Simulation summary

Task: estimate the BEEF-vdW result for Co<sub>2</sub>Fe<sub>2</sub>PdPtNi<sub>2</sub> (P2/m) (remark: doubtful: it includes the strain energy of another functional's geometry).
Answer: energy of mixing from CoFePdNi and CoFePtNi in the P2/m structure -0.929 meV/atom

Task: estimate the hybrid DFT (HSE06) result for Co<sub>4</sub>Fe<sub>4</sub>Pd<sub>3</sub>PtNi<sub>4</sub> (C2/m) (remark: doubtful: it includes the strain energy of another functional's geometry).
Answer: energy of mixing from CoFePdNi and CoFePtNi in the P2/m structure -17.88 meV/atom